First-principles data

We ran GGA-PBEsol on a single Cu adatom on Co_1ML/Cu(111) (pseudomorphic) (remark: not checked against measurements; the added element's arrangement is assumed) and found that its minimum activation energy for surface diffusion by hopping is 0.056 eV.

When a free-standing [0001] NW (diameter 0.96 nm) of molybdenum monophosphide (MoP) (No. 187) (16-atom Mo8P8 repeat unit) is calculated with RPBE on rescaled r²SCAN geometries (remark: functionals differ widely on its moments), the N(EF) is 0.776 states/(eV atom).

We ran HSEsol on sodium at the gallium position in β-gallium sesquioxide (most favourable atomic arrangement for each defect charge) (remark: not checked against measurements) and found that its relaxation volume ΔV_rel of the -2 charge state, Fermi energy at the valence band edge is 8.9 Å³, its relaxation volume (charge state -2, electron reservoir at the CBM) is -5.3 Å³, its strain derivative of the defect formation energy, dE_f/dε, for biaxial tension in the (001) plane, q = -2, EF at the VBM is -151 meV/% and its strain derivative of the defect formation energy under uniaxial tension along [100], charge state -2, Fermi level at the VBM is -28 meV/%.

We ran HSE on the vacancy–nitrogen complex (Va_O–N_O) in rutile tin(IV) oxide (charge +2, spin 1/2, about C2v symmetry, nucleus: O with 3 Sn at 2.02 to 2.09 Å, 4.05 Å from the atom with the most spin, mean of 2 alike) and found that its a_iso(¹⁷O) is -0.57 MHz, its A_dip(¹⁷O) (A∥ = A_iso + 2A_dip) is 0.16 MHz, its ¹⁷O quadrupolar coupling constant CQ is 7.14 MHz, its asymmetry of the EFG tensor is 0.21, its spin density integrated over the atom's Voronoi cell is 0.001 electrons and its spin-up minus spin-down p occupation in the atom's PAW sphere is 0.001 electrons.

We ran a mean-field microkinetic model on rev-vdW-DF2 (worse than guessing on published processes) on thermal ALD of Al3Ti on Al-terminated Al3Ti(110) from Ti(CH3)2Cp2, then Al(CH3)3, then H2 (doses: 10 Pa for 2 s then 100 Pa for 10 s then 100 Pa for 10 s, with 5 s purges) (remark: this model missed its lab check; the model has no sink for the precursor's carbon, so any that stays limits growth; saturation is unsure, as dense layers rebuild the surface; no growth of Al3Ti, with solid TiC favoured; that may be false, as this functional puts deposition too far uphill; not yet steady) and found that its net per-cycle Al growth at 200 °C is -0.0084 atoms/nm², its net per-cycle Ti growth at 200 °C is 0.00 atoms/nm², its net per-cycle Al growth at 300 °C is 0.0053 atoms/nm² and its net per-cycle Ti growth at 300 °C is 0.00 atoms/nm².

We ran HSE06 on r²SCAN+rVV10 geometries on zincblende Al0.75Sc0.25N with 8.33% Gd cation substitution (zero external stress, random alloy modelled by one Al32Sc12Gd4N48 SQS) (remark: this method missed its lab check; 4f levels left out) and found that its calculated energy band gap (counting any defect levels) is 3.77 eV.

We ran harmonic transition-state theory on optB88-vdW//rev-vdW-DF2 on the reaction RhCl3* + Zn* → RhCl2* + ZnCl* on the Rh(111) surface (remark: the same calculation in rev-vdW-DF2 missed its lab check on barriers) and found that its log10(kf/s⁻¹) at 200 °C, per site at unit coverages is 11.8, its log10(kf/s⁻¹) at 300 °C, per site at unit coverages is 11.9, its log10(kf/s⁻¹) at 400 °C, per site at unit coverages is 12.0 and its log10 of the reverse reaction rate per site in s⁻¹ at unit coverages and 300 °C is 10.9.

We ran r²SCAN+rVV10 on HfCp(NMe2)3 adsorbed on amorphous InGaZnO4 with 6.9 OH per nm² (intact molecule, surface coverage 0.86 nm^-2) (remark: one small patch, and a learned potential made the glass; the surface is metastable, as it has a lower form) and found that its shortest bond from adsorbate Hf to surface O is 2.13 Å, its shortest bond from adsorbate N to surface Ga is 1.99 Å, its smallest H-acceptor separation among surface-donated O-H···N hydrogen bonds is 1.65 Å, its largest Hf-N bond length change upon adsorption is 0.268 Å, its largest C-N bond length change upon adsorption is 0.023 Å and its largest Hf-C bond length change upon adsorption is -0.020 Å.